Cu2 Mg3 Rh1 (P-3m1, no. 164) / r²SCAN / rhodium 4d density of states at the Fermi energy per eV per rhodium atom 0.55 / copper 3d density of states at the Fermi energy per eV per copper atom 0.072
Ag4Au2Sn (C2/m) / r²SCAN / silver 4d density of states at the Fermi energy per eV per silver atom 0.037 / gold 5d density of states at the Fermi energy per eV per gold atom 0.054 / tin 5s density of states at the Fermi energy per eV per tin atom 0.087 / tin 5p density of states at the Fermi energy per eV per tin atom 0.37